Calculated properties

1. ordered W0.4Mo0.6S2 (Cm, No. 8): rVV10 mean atomic volume 18.5 Å³ per atom
2. (010) TiV2C2 surface (Immm, No. 71), t_film = 4.0 Å: GGA-PBEsol workfunction 3.98 eV
3. TiFe2Ir (F-43m, No. 216), neutral Ti vacancy defect (VTi), 32-atom supercell, elemental reference states: PET-OMat-S (machine-learned potential) formation enthalpy 3.46 eV
4. BeZn3SeTe3 (Cm, No. 8): HISS Debye temperature from elastic constants 266.6 K